Compound, Symmetry, Case, expt., Theory, Remark, Result
Pt2VO7, P-1, no spin, -, r2SCAN+rVV10, -, volume 10.4 Å³/atom
WMn2AlC, No. 123, -, -, r²SCAN, -, density 8.54 g/cm³; cohesive energy 5.23 eV/atom; states at Fermi level 0.342 per eV per atom
perovskite samarium chromite, -, -, -, r²SCAN, 4f moments left out, largest atomic moment 2.34 μB; magnetisation 0.00 T; lead of parallel spins over the best other order -48 meV per magnetic atom
VPdCuP2, No. 11, -, -, r2SCAN+rVV10, -, volume 13.7 Å³/atom
Fe7Al, No. 12, (201) surface, -, r²SCAN, -, work function 4.74 eV
TiW2O7, No. 65, -, -, r2SCAN+U+rVV10, the magnetic order is undecided, net moment 0.00 μB/atom
HfTa2Sn3, No. 191, -, -, r²SCAN, -, calculated band gap 0.00 eV
Fe3CoAl4, No. 139, -, -, r²SCAN, -, volume 12.2 Å³/atom
NaAgAl2S4, No. 7, -, -, r2SCANh, -, net moment 0.00 μB/atom
Ti2RuCu2, No. 139, (112) surface, -, LDA, -, work function 4.18 eV
Ni2In4O9, No. 63, -, -, r2SCAN+U, -, volume 11.9 Å³/atom
MgSO2, P-1, -, -, r2SCAN+rVV10, -, density 2.77 g/cm³; energy above competing phases 127 meV/atom; cohesive energy 4.62 eV/atom
Mg3NbO5, P-1, -, -, r²SCAN, -, energy of formation -2.83 eV/atom
MoS3, R-3, -, -, rev-vdW-DF2, -, calculated band gap 0.38 eV
ZnMo2O5, No. 9, -, -, r²SCAN, -, density 6.31 g/cm³; energy above competing phases 127 meV/atom; cohesive energy 5.26 eV/atom
Sr2MoO4, No. 139, -, -, HSE, -, density 5.62 g/cm³; energy above competing phases -11 meV/atom
K2TiSi3O9, No. 176, -, -, HSE, -, calculated least direct gap 5.19 eV
Sb2O5, C2/c, -, Sb2O5 (phase not stated): band gap = 3.0 eV (anodic passive film on the metal), HSE, -, calculated band gap 2.33 eV
ZnCrF4, No. 14, -, -, r2SCAN+U, -, energy of formation -2.64 eV/atom
Ni7S16, No. 148, -, -, r²SCAN, -, volume 15.8 Å³/atom
KNH2, P21/m, -, -, r²SCAN, -, net moment 0.00 μB/atom
CaY2O4, No. 62, -, -, "the learned potential PET-MAD, at its own relaxed structure and not DFT's", -, "volume in a learned potential, at its own relaxed structure 13.76 Å³ per atom; formation energy in a learned potential, at its own relaxed structures -3.641 eV per atom; energy above rivals in a learned potential, at its own relaxed structures 60 meV per atom"
MgZr2NbO3N3, No. 146, -, -, r²SCAN, -, energy of formation -2.32 eV/atom
ZrNi3, No. 59, -, -, r²SCAN, -, energy of formation -0.39 eV/atom